Simulation summary

SnO2 (P6222)
functional: DFT-PBE
conduction-band effective mass: 0.36 mₑ
expt.: SnO2 (P42/mnm): electron mass 0.3 m_e (density-of-states)

Mg2STe (P4/mmm), at 4 GPa
functional: GLLB-SC
conduction-band effective mass: 0.31 mₑ

KV₂O₅ (Pmmn)
functional: DFT-r2SCAN
remark: doubtful
conduction-band effective mass: 7.01 mₑ

KLiTa2O6 (C2)
functional: DFT (LDA)
remark: doubtful
conduction-band effective mass: 2.11 mₑ

BiSBr, nanosheet
functional: DFT-r2SCAN
conduction-band effective mass: 0.15 mₑ

ordered ZnSe₀.₅Te₀.₅ (Pm)
functional: DFT-PBEsol
conduction-band effective mass: 0.09 mₑ

Na₂SO₄-V, +4.5% biaxial strain in the (001) plane
functional: RPBE
conduction-band effective mass: 0.54 mₑ

BaTiO3 (Amm2), +0.75% biaxial strain in the (010) plane
functional: DFT (LDA)
conduction-band effective mass: 0.70 mₑ
expt.: unstrained BaTiO3 (P4mm): electron mass 6.5 m_e

MgCd₅S₆ (P31m), +3% uniaxial strain along [0001], other dimensions held
functional: DFT-PBEsol
conduction-band effective mass: 0.15 mₑ

BaSnZr₂O₆ (Pmm2), -2.4% biaxial strain in the (010) plane
functional: DFT-r2SCAN
conduction-band effective mass: 0.81 mₑ

Cd₂HgZnS₄ (P3m1), -0.8% biaxial strain in the (0001) plane
functional: TPSS
conduction-band effective mass: 0.11 mₑ

ZrSi₂O₆ (C2)
functional: DFT-PBEsol
conduction-band effective mass: 0.60 mₑ